First-principles data

Task: estimate the LDA result for Ag3Cu2NiSn2 in Pmm2 (-0.75% biaxial strain in the (001) plane).
Answer: volume per atom 15.4 Å³/atom

Q: What does PBE+U give for the potassium cobalt fluoride K2Co2F7 in No. 5?
A: The maximum site-projected spin moment is 3.280 Bohr magnetons.